Calculated properties

BaMgPd₂Zn₂ in P-3m1 (+0.5% (11-20) biaxial strain) was studied in HSE06, where its lowest optical phonon at the zone centre (negative if imaginary) equals 56.10 cm⁻¹.